Computed values

At the RPBE level, Rh (fcc) sigma-9 (221)[1-10] symmetric tilt boundary containing Si (area per solute atom of 0.87 nm²) (remark: the same calculation in r2SCAN missed its lab check) shows a segregation energy from a substitutional site in bulk Rh (negative if bound) (most stable site) of -0.54 eV.